Computed values

Q: What does HSE06 give for Rh2Sn3 (space group P63/mmc)?
A: The calculated bandgap energy is 0.0 eV.

Task: estimate the PBEsol+DMFT result for PtCo5Mn6 (space group Immm).
Answer: calculated bandgap energy 0.0 eV